DFT results

Crystal; Symmetry; Method; Result
SnPt2Sb; Pmma; r2SCAN; "interband ε_2 at 3 eV 9.2; interband ε_2 at 5 eV 8.9"
CaPd4In; F-43m; r2SCAN; "interband ε_2 at 0.5 eV 23; interband ε_2 at 0.75 eV 69; interband ε_2 at 1 eV 48; interband ε_2 at 1.25 eV 39; interband ε_2 at 1.5 eV 32; interband ε_2 at 2 eV 19"
Ga7NiCa2; P-4m2; r2SCAN; "interband ε_2 at 0.5 eV 43; interband ε_2 at 0.75 eV 32; interband ε_2 at 1 eV 24; interband ε_2 at 1.25 eV 20; interband ε_2 at 1.5 eV 17; interband ε_2 at 2 eV 28"
AgSr; Pnma; r2SCAN; "interband ε_2 at 0.5 eV 60; interband ε_2 at 0.75 eV 47; interband ε_2 at 1 eV 29; interband ε_2 at 1.25 eV 17; interband ε_2 at 1.5 eV 12; interband ε_2 at 2 eV 8.3"
AlZn4Sr2Si3; P-4m2; r2SCAN; "interband ε_2 at 0.5 eV 26; interband ε_2 at 0.75 eV 19; interband ε_2 at 1 eV 15; interband ε_2 at 1.25 eV 11; interband ε_2 at 1.5 eV 11; interband ε_2 at 2 eV 19"
Al2Zn4Mg; I4/mmm; r2SCAN; "interband ε_2 at 3 eV 10; interband ε_2 at 5 eV 1.8"
Sc8P4S3; C2/m; r2SCAN; "interband ε_2 at 3 eV 8.3; interband ε_2 at 5 eV 6.9"
Hf4Ru5Ga; P4/mmm; r2SCAN; "interband ε_2 at 0.5 eV 20; interband ε_2 at 0.75 eV 14; interband ε_2 at 1 eV 13; interband ε_2 at 1.25 eV 19; interband ε_2 at 1.5 eV 22; interband ε_2 at 2 eV 20"
Sc2Pt9Ga; P4/mmm; r2SCAN; "interband ε_2 at 0.5 eV 35; interband ε_2 at 0.75 eV 39; interband ε_2 at 1 eV 38; interband ε_2 at 1.25 eV 29; interband ε_2 at 1.5 eV 21; interband ε_2 at 2 eV 32"
AgPt4Sr2Si3; P-4m2; r2SCAN; "interband ε_2 at 0.5 eV 81; interband ε_2 at 0.75 eV 44; interband ε_2 at 1 eV 32; interband ε_2 at 1.25 eV 19; interband ε_2 at 1.5 eV 18; interband ε_2 at 2 eV 11"
GaLiGe; P63mc; r2SCAN; "interband ε_2 at 0.5 eV 1.9; interband ε_2 at 0.75 eV 3.3; interband ε_2 at 1 eV 4.4; interband ε_2 at 1.25 eV 5.4; interband ε_2 at 1.5 eV 6.5; interband ε_2 at 2 eV 14"
Ga2AuLi3; I41/amd; r2SCAN; "interband ε_2 at 3 eV 4.5; interband ε_2 at 5 eV 7.3"
FeCo7; Immm; r2SCAN; "interband ε_2 at 3 eV 18; interband ε_2 at 5 eV 4.2"
PbIn4Sr3; Cmcm; r2SCAN; "interband ε_2 at 0.5 eV 28; interband ε_2 at 0.75 eV 23; interband ε_2 at 1 eV 19; interband ε_2 at 1.25 eV 24; interband ε_2 at 1.5 eV 28; interband ε_2 at 2 eV 28"
Rh4TiY2As3; P-4m2; r2SCAN; "interband ε_2 at 0.5 eV 46; interband ε_2 at 0.75 eV 29; interband ε_2 at 1 eV 19; interband ε_2 at 1.25 eV 17; interband ε_2 at 1.5 eV 18; interband ε_2 at 2 eV 21"
titanium(II) telluride; P63/mmc; r2SCAN; "interband ε_2 at 3 eV 6.6; interband ε_2 at 5 eV 8.9"
AgNi4Hf; F-43m; r2SCAN; "interband ε_2 at 0.5 eV 56; interband ε_2 at 0.75 eV 90; interband ε_2 at 1 eV 49; interband ε_2 at 1.25 eV 42; interband ε_2 at 1.5 eV 37; interband ε_2 at 2 eV 20"
PtIr2NiLa6; R3; r2SCAN; "interband ε_2 at 0.5 eV 53; interband ε_2 at 0.75 eV 46; interband ε_2 at 1 eV 37; interband ε_2 at 1.25 eV 27; interband ε_2 at 1.5 eV 21; interband ε_2 at 2 eV 14"
Y2AuAl2; C2/m; r2SCAN; "interband ε_2 at 3 eV 9.1; interband ε_2 at 5 eV 8.7"
CsCl-type AuMg; -; r2SCAN; "interband ε_2 at 0.5 eV 12; interband ε_2 at 0.75 eV 15; interband ε_2 at 1 eV 17; interband ε_2 at 1.25 eV 23; interband ε_2 at 1.5 eV 34; interband ε_2 at 2 eV 12"
GaRhCa4; C2/c; r2SCAN; "interband ε_2 at 3 eV 5.9; interband ε_2 at 5 eV 4.1"
Rh3PdIn4; R-3m; r2SCAN; "interband ε_2 at 0.5 eV 56; interband ε_2 at 0.75 eV 28; interband ε_2 at 1 eV 18; interband ε_2 at 1.25 eV 14; interband ε_2 at 1.5 eV 14; interband ε_2 at 2 eV 12"
Y4SbSe3; Cmmm; r2SCAN+rVV10; "interband ε_2 at 3 eV 5.5; interband ε_2 at 5 eV 7.3"
In2Ni9W; P4/mmm; r2SCAN; "interband ε_2 at 0.5 eV 57; interband ε_2 at 0.75 eV 65; interband ε_2 at 1 eV 79; interband ε_2 at 1.25 eV 69; interband ε_2 at 1.5 eV 43; interband ε_2 at 2 eV 23"